HSE06 hybrid DFT run on HfZrO4 (Pc), interstitial Pt, an ordered alloy, in the lowest form on its migration path (remark: a rival form or path lies close; not checked against measurements) finished: lowest principal value of the elastic dipole (positive if it expands the crystal) (charge 0) = 23.2 eV, middle principal value of the elastic dipole (positive if it expands the crystal) (charge 0) = 30.4 eV, highest principal value of the elastic dipole (positive if it expands the crystal) (charge 0) = 36.0 eV
r2SCAN meta-GGA run on moly disilicide (MoSi2) (I4/mmm), cleavage fracture on (110) planes, C11b, Mo–Si/Mo–Si cleavage, interplanar distance 2.26 Å at the cut finished: traction (at a rigid opening of 0.15 Å) = 20.4 GPa, traction (at a rigid opening of 0.3 Å) = 31.0 GPa, traction (at a rigid opening of 0.45 Å) = 35.2 GPa, traction (at a rigid opening of 0.53 Å) = 35.8 GPa, traction (at a rigid opening of 0.6 Å) = 35.5 GPa, traction (at a rigid opening of 0.8 Å) = 32.3 GPa
rev-vdW-DF2 run on the reaction MoO2Br2(g) + 3/2 N2H4(g) → Mo(s) + 3/2 N2(g) + 2 HBr(g) + 2 H2O(g) (remark: this method missed its lab check, putting depositions too far uphill) finished: electronic reaction energy = 0.31 eV, reaction free energy with each gas at 1 bar (200 °C) = -2.00 eV, reaction free energy with each gas at 1 bar (300 °C) = -2.41 eV, reaction free energy with each gas at 1 bar (400 °C) = -2.81 eV
optB88-vdW//r²SCAN+rVV10 run on bare Ru(0001) slab, reaction AlMe2(OiPr) → AlMe(OiPr)* + Me* (AlMe2(OiPr) = isopropoxodimethylaluminium) at a full inhibitor layer of acetylacetone (enol) (bound by Hacac → C5H7O2* + ½ H2; 2.5 per nm²), less one molecule per cell,, 1.57 nm² periodic slab model (remark: not checked against measurements) finished: transition-state energy (relative to the separated reactants) = -1.43 eV, activation barrier (from the adsorbed state) = 0.21 eV
DFT-LDA run on wurtzite-type Ga0.75Sc0.25N with lutetium substituted on 12.5% of the cation sites, fully relaxed, single Ga30Sc12Lu6N48 SQS (remark: not checked against measurements) finished: longitudinal sound speed along c at open circuit = 6.19 km/s
r²SCAN+rVV10 run on Si(nPr)(OMe)3 adsorbed on Si0.5Ge0.5(100)-(2×1), with one H on each dimer atom, coverage 0.41 per nm², intact (remark: one random arrangement of the alloy) finished: net Bader charge on the adsorbate = -0.03 e, vacuum level shift on adsorption = -0.24 eV
transition-state theory on optB88-vdW//r²SCAN+rVV10 run on pristine (100) surface of TiN, bis(ethylcyclopentadienyl)ruthenium adsorbed on a full inhibitor layer of 1,3-dimethylimidazol-2-ylidene (bound by IMe → C5H7N2* + ½ H2; 3.4 per nm²), less one molecule per cell,, supercell area 1.78 nm², p_gas = 10 Pa (remark: not checked against measurements; with estimated vibrations) finished: log10 of the equilibrium fractional coverage by the intact molecule, ignoring reactions (250 °C) = -4.0
PBE0-D3(BJ)//ωB97X-D3(BJ) run on the gas-phase dissociative electron attachment e⁻ + RhCl2Br → RhCl2 + Br⁻ (remark: not checked against measurements; a ground state's spin is unsure) finished: thermochemical threshold energy at 0 K = -1.68 eV
scalar-relativistic PBE0 run on isolated neutral H–Se atom pair, lowest-energy state found, with respect to the isolated atoms (remark: not checked against measurements) finished: interaction energy (0.05 Å apart) = 6614.9 eV, interaction energy (0.07 Å apart) = 4147.8 eV, interaction energy (0.1 Å apart) = 2435.9 eV, interaction energy (0.125 Å apart) = 1702.1 eV, interaction energy (0.15 Å apart) = 1241.6 eV, interaction energy (0.2 Å apart) = 712.5 eV
harmonic transition-state theory on rev-vdW-DF2 run on cleavage of one Al–F bond in adsorbed Al(N(CH3)2)F2 to give adsorbed Al(N(CH3)2)F and F on Al-terminated RuAl(100) (remark: this method missed its lab check on barriers) finished: log10 of the forward rate constant in s⁻¹ (200 °C) = 1.4, log10 of the forward rate constant in s⁻¹ (300 °C) = 3.4, log10 of the forward rate constant in s⁻¹ (400 °C) = 4.8, log10 of the backward rate constant in s⁻¹ (300 °C, per site at unit coverages) = 8.8, log10 of the reaction probability per collision from the gas (300 °C) = 0.0
HISS + one-dimensional multiphonon theory with HSE06 coupling run on beta-trisilicon tetranitride (P6_3/m), Ta on the Si site, total spin moment of 1 μB in the 0 charge state and 0 μB in the -1 charge state (remark: the spin is unsure; a lower electronic state was found; depends on where the coupling is taken; such values missed their lab check badly, and real capture can be far faster) finished: direct multiphonon capture cross-section at 300 K (electron capture at charge 0) = 4.1e-15 cm²
r2SCAN meta-GGA run on amorphous phase of InGaZnO4 (3 K/ps quench), O atom (bonded to 2 In, 1 Ga and 1 Zn; 2.82 Å from the defect) at an O vacancy (charge 0; the missing O was bonded to 1 In and 2 Ga; nearest metals Ga at 1.5 Å, Ga at 1.7 Å, In at 2.4 Å, In at 3.2 Å and Ga at 3.6 Å) (remark: not checked against measurements; a learned potential made the glass; with the core hole its sign may differ) finished: initial-state O 1s binding-energy shift (relative to its element's mean in the defect-free film) = 0.14 eV, initial-state O 1s binding-energy shift (relative to the same atom without the defect) = -0.08 eV
rev-vdW-DF2 run on Al(C2H5)2(CH3O) adsorbed on Al-terminated Al3Ta(110) (remark: this method missed its lab check on binding energies; some starts fell apart, so it may be short-lived) finished: harmonic free energy of adsorption at 10 Pa (200 °C) = -0.65 eV, harmonic free energy of adsorption at 10 Pa (300 °C) = -0.35 eV, harmonic free energy of adsorption at 10 Pa (400 °C) = -0.05 eV
RPBE ΔSCF on r²SCAN+rVV10 geometries run on W(110) (clean surface), Si atom (bonded to N and 3 C) of intact adsorbed SiMe3(NMe2), surface coverage 0.88 nm⁻² (remark: not checked against measurements) finished: core-level Si 2p3/2 binding-energy shift (relative to Si bonded to N and 3 C in gaseous SiMe3(NMe2), after adding the adsorbate-free surface's work function) = 0.17 eV
r²SCAN ΔSCF on r²SCAN+rVV10 geometries run on clean NiSi(010) (Pnma setting, b the shortest axis), surface Si atom (bonded to 4 Ni and Si, and to C of the adsorbate; 0.2 Å above the adsorbate-free surface's top heavy atom; one of 2 alike) beside intact adsorbed NiCp2, surface coverage 0.89 nm⁻² (remark: its lab check passed, but had no case like this; the thin slab distorts; the surface is metastable, as it has a lower form; partly dissociated, with a bond stretched by over 18%) finished: core-level Si 2p3/2 binding energy (from the Fermi level, calibrated to one measured line) = 99.24 eV, core-level Si 2p3/2 binding-energy shift (relative to the substrate's own line) = -0.33 eV, initial-state part of the Si 2p3/2 shift (relative to the substrate's own line) = -0.40 eV, final-state (screening) part of the Si 2p3/2 shift (relative to the substrate's own line) = 0.07 eV
transition-state theory on optB88-vdW//r²SCAN+rVV10 run on amorphous HfO2 with 6.7 OH per nm², reaction iPrOH → OiPr* + H* (by O-H scission; iPrOH = isopropanol), 1.19 nm² cell, gas at 10 Pa (remark: r2SCAN+rVV10 missed its lab check on sticking probabilities; one patch of a glass that a learned potential made; with estimated vibrations) finished: log10 of the rate constant of the reaction from the adsorbed state in s⁻¹ (250 °C) = 8.4
r2SCAN meta-GGA run on quartz (silicon dioxide) (P3_221), B on the Si site neighboring an O vacancy defect, total magnetization (μB): 0 for q = +1, 1 for q = 0, metastable minimum for q = 0 (remark: such energies were too low in their lab check) finished: vertical photoionization energy (electron release from charge 0) = 5.22 eV, vertical emission energy if radiative (hole capture at charge 0) = 1.38 eV
r²SCAN with semicore states run on In-Ga-Zn oxide (amorphous, 2:1:2 metal atomic ratio), Zn atom (bonded to 4 O at 1.88 to 2.17 Å), pristine structure from quench run 1 (remark: such values missed their lab check; a learned potential made the glass) finished: quadrupole coupling C_Q of ⁶⁷Zn = -28.0 MHz
HSE06 ΔSCF on r²SCAN geometries run on In-Ga-Zn oxide (amorphous, 3:1:2 metal atomic ratio), nearest metal to an H on metal at interstitial H (charge -1) (remark: not checked against measurements; a learned potential made the glass; without the cell's charged background, about 0.2 eV higher per unit of positive charge; some sites include a lasting rearrangement of the glass; most sites probably have a lower form) finished: core-level In 3d binding-energy shift (relative to its element's mean in the defect-free film, mean over 8 sites where that is In) = -0.11 eV, core-level In 3d binding-energy shift (relative to its element's mean in the defect-free film, lowest of 8 sites where that is In) = -0.50 eV, core-level In 3d binding-energy shift (relative to its element's mean in the defect-free film, highest of 8 sites where that is In) = 0.16 eV, core-level In 3d binding-energy shift (relative to its element's mean in the defect-free film, mean over the 3 sites where it's bonded to 4 O and 1 H) = 0.04 eV, core-level In 3d binding-energy shift (relative to its element's mean in the defect-free film, mean over the 5 sites where it's bonded to 5 O and 1 H) = -0.19 eV
HSE06 hybrid DFT run on diamond cubic elemental silicon, substitutional Au dopant neighboring a substitutional C dopant, total spin moment of 0 μB in the +1 charge state and 1 μB in the 0 charge state finished: transition level above valence band (+1/0) = 0.26 eV, transition level below conduction band (+1/0) = 0.88 eV
rev-vdW-DF2//r²SCAN+rVV10 run on H-covered 4H-SiC(000-1), neutral N atom on C's site, 0.98 nm² simulation cell (remark: r2SCAN+rVV10 missed its lab check) finished: segregation energy from the fifth atomic layer to the third atomic layer (negative if favourable) = 0.12 eV, segregation energy from the fifth atomic layer to the top atomic layer, with that site's H gone to the gas as ½ H2 (negative if favourable) = -1.39 eV
r²SCAN on HSE06 geometries run on disilicon dinitride oxide (Si2N2O) (Cmc2_1), F on the O site neighboring a Si vacancy defect, charge -1, spin 1, about C1 symmetry, nucleus: N with 2 Si at 1.69 to 1.71 Å, 3.04 Å from the atom with the most spin finished: quadrupole coupling eQVzz/h of ¹⁴N = 4.52 MHz, net spin on the atom (in its Voronoi cell) = 0.740 electrons
LAK on r²SCAN geometries run on In-Ga-Zn oxide (amorphous, 1:3:6 metal atomic ratio), O atom (bonded to 1 Ga and 3 Zn; to 1 Ga and 2 Zn without the defect; 3.78 Å from the defect) at an O vacancy holding one H (charge -1; as H on metal; the missing O was bonded to 2 Ga and 1 Zn; nearest metals Ga at 1.8 Å, Zn at 2.0 Å, Ga at 2.4 Å, Zn at 2.5 Å and Zn at 3.1 Å) (remark: such values missed their lab check; a learned potential made the glass; it may ionize in a larger cell; metals trap two of the electrons, and in HSE06 such forms are almost never as stable as charge +1; the sign means little, as η is near 1) finished: quadrupole coupling C_Q of ¹⁷O = 2.41 MHz
B2GP-PLYP-D3(BJ)//ωB97X-D3(BJ) run on gas-phase dissociation CH2NHMe → MeN=CH2 + H, parent molecule: methylaminomethyl radical (remark: not checked against measurements) finished: bond dissociation energy at 0 K = 1.46 eV